Simulation summary

With r²SCAN+rVV10 with independent particles and HSE06's gap, at long wavelengths, we obtain for NbOBrCl [C2, monoclinic] (gap: HSE06, wavelength: 589, thickness: 500) a long-wave refractive index by independent particles of 2.33 and a long-wave birefringence by independent particles of 0.462.

Calculations on Li2TiBr6 [P-31m, trigonal] (gap: HSE06, wavelength: 589, thickness: 500) with r²SCAN+rVV10 with independent particles and HSE06's gap, at long wavelengths yield a long-wave refractive index by independent particles of 2.16 and a long-wave birefringence by independent particles of 0.008.

Calculations on alpha-AgAlO2 (gap: HSE06, wavelength: 532, thickness: 500) with r²SCAN with independent particles and HSE06's gap, at long wavelengths yield a long-wave refractive index by independent particles of 2.22 and a long-wave birefringence by independent particles of 0.084.

Calculations on CaSnTe2 [P4/mmm, tetragonal] (gap: own, wavelength: 589, thickness: 500) with r²SCAN+rVV10 with independent particles and r²SCAN+rVV10's gap, at long wavelengths yield a long-wave refractive index by independent particles of 4.74 and a long-wave birefringence by independent particles of 0.373.

Calculations on RbLiPb2Te3 [R3m, rhombohedral] (gap: own, wavelength: 589, thickness: 500) with r²SCAN+rVV10 with independent particles and r²SCAN+rVV10's gap, at long wavelengths yield a long-wave refractive index by independent particles of 3.28 and a long-wave birefringence by independent particles of 0.240.

With r²SCAN+rVV10 with independent particles and G0W0's gap, at long wavelengths, we obtain for TeBr2Cl2 [P2/c, monoclinic] (gap: G0W0, wavelength: 589, thickness: 500) a long-wave refractive index by independent particles of 2.19 and a long-wave birefringence by independent particles of 0.236.

Calculations on SrAs [P-62m, hexagonal] (gap: HSE06, wavelength: 589, thickness: 500) with r²SCAN+rVV10 with independent particles and HSE06's gap, at long wavelengths yield a long-wave refractive index by independent particles of 2.73 and a long-wave birefringence by independent particles of 0.681.

With r²SCAN with independent particles and HSE06's gap, at long wavelengths, we obtain for YInSe2 [R-3m, rhombohedral] (gap: HSE06, wavelength: 589, thickness: 500) a long-wave refractive index by independent particles of 2.87 and a long-wave birefringence by independent particles of 0.167.

With r²SCAN+rVV10 with independent particles and HSE06's gap, at long wavelengths, we obtain for CsSbS2 [C2/c, monoclinic] (gap: HSE06, wavelength: 589, thickness: 500) a long-wave refractive index by independent particles of 2.24 and a long-wave birefringence by independent particles of 0.518.

Calculations on K2Pd3Te4 [R-3m, rhombohedral] (gap: HSE06, wavelength: 589, thickness: 500) with r²SCAN+rVV10 with independent particles and HSE06's gap, at long wavelengths yield a long-wave refractive index by independent particles of 3.05 and a long-wave birefringence by independent particles of 0.453.

Calculations on Cs2Sn2O3 [I4/mmm, tetragonal] (gap: G0W0, wavelength: 589, thickness: 500) with r²SCAN+rVV10 with independent particles and G0W0's gap, at long wavelengths yield a long-wave refractive index by independent particles of 1.97 and a long-wave birefringence by independent particles of 0.008.

With r²SCAN+rVV10 with independent particles and HSE06's gap, at long wavelengths, we obtain for LiCuZrS3 [Cmc21] (gap: HSE06, wavelength: 589, thickness: 500) a long-wave refractive index by independent particles of 2.84 and a long-wave birefringence by independent particles of 0.394.